Q: What does DFT-r2SCAN give for the Cᵢ-Hᵢ complex in 4H-silicon carbide (P6₃mc, #186) (4H polytype, charge 0, Cs symmetry, atom: the defect's C, with 1 H, 1 C and 2 Si as neighbours)?
A: The single-atom (Einstein) wavenumber (stiffest axis, with all other atoms held) is 1068 cm-1, the single-atom (Einstein) wavenumber (middle axis, with all other atoms held) is 917 cm-1 and the single-atom (Einstein) wavenumber (softest axis, with all other atoms held) is 898 cm-1.

Task: estimate the DFT-r2SCAN result for the Al_Si-C_Si complex in beta-silicon nitride (charge 0, C1 symmetry, atom: the defect's C, with 3 N as neighbours).
Answer: single-atom (Einstein) wavenumber (stiffest axis, with all other atoms held) 1123 cm-1, single-atom (Einstein) wavenumber (middle axis, with all other atoms held) 1041 cm-1 and single-atom (Einstein) wavenumber (softest axis, with all other atoms held) 624 cm-1

Task: estimate the DFT-r2SCAN result for the F_O-Hᵢ complex in monoclinic hafnium oxide (P2₁/c, #14) (charge -2, at a 4-fold site of O, C1 symmetry, atom: the defect's F, with 3 Hf, 1 H and 5 O as neighbours).
Answer: single-atom (Einstein) wavenumber (stiffest axis, with all other atoms held) 487 cm-1, single-atom (Einstein) wavenumber (middle axis, with all other atoms held) 351 cm-1 and single-atom (Einstein) wavenumber (softest axis, with all other atoms held) 270 cm-1

Task: estimate the DFT-r2SCAN result for the Ge_Y-N_O complex in C-type yttrium oxide (charge 0, C1 symmetry, atom: the defect's N, with 1 Ge, 3 Y and 2 O as neighbours) (remark: the defect has a further local mode, which wasn't calculated).
Answer: single-atom (Einstein) wavenumber (stiffest axis, with all other atoms held) 661 cm-1, single-atom (Einstein) wavenumber (middle axis, with all other atoms held) 398 cm-1 and single-atom (Einstein) wavenumber (softest axis, with all other atoms held) 391 cm-1

Task: estimate the DFT-r2SCAN result for the Hᵢ-Hᵢ complex in GaAs (gallium arsenide) (charge 0, Cs but nearly D2d symmetry, atom: the other of the defect's two H, with 1 H as neighbours).
Answer: single-atom (Einstein) wavenumber (stiffest axis, with all other atoms held) 2950 cm-1, single-atom (Einstein) wavenumber (middle axis, with all other atoms held) 632 cm-1 and single-atom (Einstein) wavenumber (softest axis, with all other atoms held) 377 cm-1

Q: What does DFT-r2SCAN give for the As_Si-Clᵢ complex in Si (silicon) (charge 0, Cs symmetry, atom: the defect's Cl, with 1 Si as neighbours)?
A: The single-atom (Einstein) wavenumber (stiffest axis, with all other atoms held) is 419 cm-1, the single-atom (Einstein) wavenumber (middle axis, with all other atoms held) is 115 cm-1 and the single-atom (Einstein) wavenumber (softest axis, with all other atoms held) is 61 cm-1.

Q: What does RPBE at r2SCAN's lattice give for the N_O-Sn_Si complex in low quartz (silica) (charge -1, C1 symmetry, atom: the defect's N, with 1 Si and 1 Sn as neighbours)?
A: The single-atom (Einstein) wavenumber (stiffest axis, with all other atoms held) is 959 cm-1.

Q: What does DFT-r2SCAN give for the Si_Ga-Oᵢ complex in InGaZnO₄ (IGZO) (P2/m, #10) (Ga and Zn ordered in rows, charge +1, C1 but nearly Cs symmetry, atom: the defect's Si, with 5 O as neighbours)?
A: The single-atom (Einstein) wavenumber (stiffest axis, with all other atoms held) is 600 cm-1, the single-atom (Einstein) wavenumber (middle axis, with all other atoms held) is 598 cm-1 and the single-atom (Einstein) wavenumber (softest axis, with all other atoms held) is 514 cm-1.

Task: estimate the DFT-r2SCAN result for the Be_Ga-Hᵢ complex in beta-gallium oxide (C2/m, #12) (charge +1, at a 4-fold site of Ga, C1 symmetry, atom: the defect's Be, with 4 O as neighbours) (remark: a nearby empty level may soften the modes too much).
Answer: single-atom (Einstein) wavenumber (stiffest axis, with all other atoms held) 728 cm-1, single-atom (Einstein) wavenumber (middle axis, with all other atoms held) 564 cm-1 and single-atom (Einstein) wavenumber (softest axis, with all other atoms held) 470 cm-1

Task: estimate the DFT-r2SCAN result for C on O's site next to Ti on Zr's site in monoclinic ZrO2 (P21/c) (charge +2, at a 3-fold site of O, C1 symmetry, atom: the defect's C, with 2 O, 1 Ti and 2 Zr as neighbours).
Answer: single-atom (Einstein) wavenumber (stiffest axis, with all other atoms held) 800 cm-1, single-atom (Einstein) wavenumber (middle axis, with all other atoms held) 682 cm-1 and single-atom (Einstein) wavenumber (softest axis, with all other atoms held) 516 cm-1

Q: What does DFT-r2SCAN give for the P_Si-Hᵢ complex in zircon-type hafnium silicate (charge 0, Cs symmetry, atom: the defect's P, with 1 H and 4 O as neighbours)?
A: The single-atom (Einstein) wavenumber (stiffest axis, with all other atoms held) is 687 cm-1, the single-atom (Einstein) wavenumber (middle axis, with all other atoms held) is 646 cm-1 and the single-atom (Einstein) wavenumber (softest axis, with all other atoms held) is 610 cm-1.

Q: What does DFT-r2SCAN give for Hᵢ in ZnO (zinc oxide) (charge +1, C3v symmetry, atom: the defect's H, with 1 O as neighbours)?
A: The single-atom (Einstein) wavenumber (stiffest axis, with all other atoms held) is 3591 cm-1, the single-atom (Einstein) wavenumber (middle axis, with all other atoms held) is 580 cm-1 and the single-atom (Einstein) wavenumber (softest axis, with all other atoms held) is 573 cm-1.

Task: estimate the DFT-r2SCAN result for the Zn_Ga-Hᵢ complex in GaN (gallium nitride) (charge 0, C3v symmetry, atom: the defect's H, with 1 N and 1 Zn as neighbours).
Answer: single-atom (Einstein) wavenumber (stiffest axis, with all other atoms held) 3411 cm-1, single-atom (Einstein) wavenumber (middle axis, with all other atoms held) 650 cm-1 and single-atom (Einstein) wavenumber (softest axis, with all other atoms held) 649 cm-1

Q: What does DFT-r2SCAN give for the B_Si-Va_N complex in Si₂N₂O (disilicon dinitride oxide) (Cmc2₁, #36) (charge 0, C1 symmetry, atom: the defect's B, with 1 O and 2 N as neighbours)?
A: The single-atom (Einstein) wavenumber (stiffest axis, with all other atoms held) is 1036 cm-1, the single-atom (Einstein) wavenumber (middle axis, with all other atoms held) is 939 cm-1 and the single-atom (Einstein) wavenumber (softest axis, with all other atoms held) is 632 cm-1.

Q: What does DFT-r2SCAN give for Zn on Al's site next to interstitial H in wurtzite AlN (P63mc) (charge 0, C3v symmetry, atom: the defect's H, with 1 N and 1 Zn as neighbours)?
A: The single-atom (Einstein) wavenumber (stiffest axis, with all other atoms held) is 3399 cm-1, the single-atom (Einstein) wavenumber (middle axis, with all other atoms held) is 554 cm-1 and the single-atom (Einstein) wavenumber (softest axis, with all other atoms held) is 545 cm-1.

Task: estimate the DFT-r2SCAN result for the C_O-N_O complex in α-alumina (R-3c, #167) (charge +3, C1 symmetry, atom: the defect's C, with 1 N, 1 O and 2 Al as neighbours).
Answer: single-atom (Einstein) wavenumber (stiffest axis, with all other atoms held) 1146 cm-1, single-atom (Einstein) wavenumber (middle axis, with all other atoms held) 708 cm-1 and single-atom (Einstein) wavenumber (softest axis, with all other atoms held) 483 cm-1